DFT results

crystal, space group, case, functional, result, observed
zinc-blende AlP, F-43m, no spin, r2SCAN meta-GGA, mean atomic volume 21 A^3/atom, -
Zn16Si16Sb31N, C2, (101) surface, r2SCAN meta-GGA, surface energy γ 0.6 J m-2, -
arsenic monosulfide, "Pbcn, #60", -, r²SCAN+rVV10, formation enthalpy -0.1 eV/atom, "AsS (β, realgar): formation enthalpy = -31 kJ/mol, or -0.161 eV/atom (298.15 K)"
InSn3Bi, "P21/m, #11", (101) surface, RPBE, vacuum work function 3.9 eV, -